## F adatom on Si-terminated tetragonal WSi₂(112) at an initial O coverage of 12.9 nm⁻², 1.24 nm² cell
rev-vdW-DF2 results
remark: the surface itself rearranges; may include a further rebuilding of the surface
q_ads (Bader): -0.84 e
Δφ on adsorption: -0.07 eV
maximum harmonic vibrational wavenumber of the adsorbate: 705 cm^-1

## aqueous conversion of H₂O₂ + Si(OH)₃(SiH(SiH₃)₂) into H₂O + Si(OH)₃(OSiH(SiH₃)₂), undissociated molecules at 1 mol/L in pure water, no explicit solvent
LC-ωPBE-D3(BJ)/SMD//B3LYP-D4 results
remark: checked against only a few measurements
Gibbs free energy of reaction at 25 °C: -509.3 kJ mol⁻¹

## the reaction HCOOH* → COOH* + H* on Ir(211) precovered with 1.6 (MeCp) per nm², 1.82 nm² cell
optB88-vdW//rev-vdW-DF2 results
remark: the same calculation in rev-vdW-DF2 missed its lab check on clean surfaces' barriers
reaction barrier measured from the adsorbed reactant: 0.20 eV
activation barrier for the back reaction starting from separately adsorbed products: 1.18 eV

## Zn at the Σ5 (310)[001] symmetric tilt grain boundary in fcc Al, most stable site, one solute atom per 1.01 nm²
DFT-r2SCAN results
solute-to-nearest-Al distance for the Zn solute: 2.53 Å
QTAIM charge of the Zn solute: -0.94 e
Voronoi cell volume of the Zn solute: 16.5 Å³

## an O vacancy near the interface of HfO2 on GaN(0001), 3.7 Å into the amorphous HfO2 from interface 1, the Ga face, (0001), of GaN against HfO2, at a site bonded to 3 Hf, Fermi level at the VBM of GaN, against O2 molecules
HISS results
remark: one site in one model; not converged with the cell's size; not checked against measurements
E_f (q = +1): 1.94 eV

## monoclinic HfO₂ (P2₁/c), tungsten incorporated on the hafnium sublattice adjacent to scandium incorporated on the hafnium sublattice, charge +2, spin 1/2, about C1 symmetry, nucleus: Hf with 7 O at 2.03 to 2.20 Å, 2.14 Å from the atom with the most spin
PBEsol on HSE06 geometries results
remark: the isotropic part lacks core polarization
isotropic hyperfine coupling constant of ¹⁷⁷Hf: -13.1 MHz
dipolar ¹⁷⁷Hf hyperfine coupling constant T (A∥ = a_iso + 2T): -0.42 MHz

## the reaction CCHCHCHC* → CHCHC* + CHC* on Al/Cu-terminated θ-CuAl2(101)
r²SCAN+rVV10//rev-vdW-DF2 results
remark: not checked against measurements
reaction energy with each species adsorbed separately: 0.47 eV

## V_O–2F complex near the o-Hf₀.₅Zr₀.₅O₂(100)/a-Al₂O₃ interface, 0.7 Å into the amorphous Al2O3 from interface 1
DFT-HSE06 results
remark: one site in one model; not checked against measurements
binding energy (positive if bound) relative to 2 separate atoms of interstitial F 4.5 Å into the amorphous Al2O3 (Fermi level at the CBM of orthorhombic Hf0.5Zr0.5O2): 1.57 eV

## gas-phase dissociative electron attachment e⁻ + SiCl3(hfac) → SiCl3⁻ + hfac, hfac: hexafluoroacetylacetonato
r²SCAN-D4//ωB97X-D3(BJ) results
remark: not checked against measurements
thermochemical threshold at 0 K: 1.22 eV

## cadmoselite (CdSe), manganese incorporated on the cadmium sublattice, with the pure elements as reservoirs
rev-vdW-DF2 with HSE06 band edges results
remark: not checked against measurements
formation energy with the Fermi level at midgap: 0.22 eV
stable charge state q at midgap EF: 0.00 e

## GaN(0001) with 0.75 ML Cl (relative to top-layer Ga), reaction GaBr* + Cl* + HBr(g) → GaBr2* + HCl(g) at a top Ga atom (originally bonded to 3 N and 2 Cl), 1.05 nm² cell
RPBE//r²SCAN+rVV10 results
remark: not checked against measurements; the polar slab has an unscreened field
reaction energy of the ligand's uptake: 0.09 eV

## SiO₂/GaN(11̄00), O atom (bonded to 1 Si at 1.58 Å and 1 Ga at 1.79 Å with an angle of 124°; 4.6 Å from the defect's centre; 0.6 Å into the amorphous SiO2 from the interface) at an O vacancy (charge 0; 1.4 Å into the amorphous SiO2 from the interface) in a stack
PBEsol ΔSCF on HSE06 geometries results
remark: atoms' shifts narrowly missed their lab check; one small model of the interface
ΔBE (O 1s, same atom, with defect minus without): -0.07 eV
O 1s core-level shift in the initial-state approximation, with respect to the same atom in the absence of the defect: -0.05 eV
final-state contribution to the O 1s core-level shift relative to the same atom without the defect: -0.02 eV

## the gas-phase silylation TaI5 + SiHCl3 → Ta(SiCl3)I4 + HI
ωB97X-D3(BJ) results
r(H–I) for the bond formed in the second product: 1.61 Å
Mayer bond order of the second product's new hydrogen–iodine bond: 0.99

## bond-breaking step CH₃CH₂I* → CH₃CHI* + hydrogen adatom on ruthenium (0001) with a preadsorbed CH₂CHCHCH₂ density of 2.0 nm⁻², 1.02 nm² cell
rev-vdW-DF2 results
remark: this method missed its lab check on clean surfaces' barriers; an adsorbed state may be short-lived; only an estimate, as no saddle converged; further bonds break past the saddle; the top lies below the separated reactants or products
activation barrier for the back reaction starting from separately adsorbed products: -0.85 eV

## V_As defect in the vicinity of the interface between HfO₂ and the In-terminated (001) surface of InAs, 1.9 Å into the InAs from interface 1, the upper cation-terminated (001) face of InAs against HfO2, at a site bonded to 4 In
DFT-HSE06 results
remark: one site in one model
net spin polarization N↑ − N↓ in charge state 0: 1 μB
d(In–In), shortest across the vacancy in the 0 charge state: 2.94 Å
largest atomic Hirshfeld spin population, on In, charge state 0: 0.28 μB

## O₂ adsorbed at the a-Si₃N₄ surface with 4.3 nm⁻² F and 4.3 nm⁻² NH, coverage 0.86 per nm², intact
r²SCAN+rVV10 results
remark: one small patch, and a learned potential made the glass; the surface is metastable, as it has a lower form; at best metastable, as a reacted form is lower in r2SCAN+rVV10
E_def(surface): 0.00 eV
adsorbate preparation energy: 0.00 eV
interaction term of the adsorption energy, with adsorbate and surface in their deformed geometries: -0.20 eV
non-local dispersion part of the adsorption energy: -0.12 eV
ZPE change on adsorption: 0.02 eV
maximum harmonic frequency of the adsorbate: 1618 cm^-1